Simulation summary

According to PET-OMat-S (machine-learned potential), an ordered SnS$_{0.5}$Te$_{0.5}$(11$\bar{2}$0) slab (No. 166) (8.5-Å-thick slab) has a γ$_{surf}$ of 0.1 J/m². At the PBE+D3(BJ) level, AgNO$_2$ (No. 44) shows a theoretical VBM–CBM gap of 1.3 eV. At the PBE+D3(BJ) level, a sheet of tetragonal BiOCl (P4/nmm) (2 layers) shows an IP of 7.5 eV. According to PBEsol, the (100) surface of ZrCuSiAs (P4/nmm) (9.1 Å film) has an E$_{vac}$ − E$_F$ of 4.6 eV. At the PET-OMAD-S+D3(BJ) (machine-learned potential) level, β-Ge$_3$N$_4$ (No. 176) shows an atomic volume of 12 Å3/atom. According to LDA, a B1 SrO(110) slab (5.4-Å-thick slab) has an IP of 3.2 eV. At the r2SCAN level, Na2GeS3 (Cmc21) shows an E$_{form}$ of -1.0 eV/atom. According to r2SCAN, a 2D sheet of SnHf$_2$S$_6$ has a lattice parameter along the a axis of 3.642 Å, a cell length b of 19.07 Å and a separation of the outermost nuclei along the surface normal of 3.028 Å. According to PBEsol, the (110) surface of bcc Fe (Im-3m) (22.0 Å film) has an electronic DOS in a window of about ±0.2 eV centered on the Fermi energy of 1.041 states/eV per atom, a near-E$_F$ spin polarization of 26.95 % and a largest local spin magnetic moment μ$_{spin}$ of 2.589 Bohr magnetons. According to PBE, In2CTe (Cm) has a lattice parameter along the a axis of 6.927 Å, a cell length b of 3.999 Å, a c-axis length of 7.699 Å, a ρ of 6.027 g/cm3, a mean NN distance of 2.388 Å and an average distance d$_{avg}$ from Te to the 4 nearest atoms of 2.912 Å. According to PBEsol, a (100)-oriented slab of TiSi (thickness ~10 Å, Al replacing the outermost Si atoms) has a mean NN distance of 2.468 Å, a separation of the outermost nuclei along the surface normal of 8.298 Å and a minimum distance d$_{min}$ from a substitution site to any atom in the rest of the slab of 2.444 Å. According to PBE+D3(BJ), a neutral Mo vacancy defect (site 2 of 2) in ordered MoTaS$_{3.5}$Se$_{0.5}$ (No. 156) (36-atom supercell, elemental reference states) has a formation energy E$_f$ of 6.2 eV. According to r2SCAN, a D019 AlZr$_3$(0001) slab (7.5-Å-thick slab) has a mean NN distance of 2.993 Å, a film thickness (nucleus to nucleus) of 4.975 Å and a min. internuclear distance of 2.972 Å. At the PBE level, an In$_2$CO(11$\bar{2}$0) slab (No. 156) (7.4-Å-thick slab) shows an E$_{vac}$ − E$_{CBM}$ of 4.9 eV. At the revTPSS level, an ordered In$_{0.4}$Ga$_{0.4}$Al$_{0.2}$Sb(11$\bar{2}$0) slab (No. 160) (9.0-Å-thick slab) shows a theoretical VBM–CBM gap of 0.8 eV. According to PBE, CoScSi (No. 69) has an electronic DOS in a window of about ±0.4 eV centered on the Fermi energy of 0.798 states/eV per atom.